Computed values

At the r2SCAN+rVV10 level, a TbTe(100) [Fm-3m]/SnO2(100) [P42/mnm] stack shows a shortest distance across the interface of 2.08 Å and an interface dipole potential of -2.70 eV.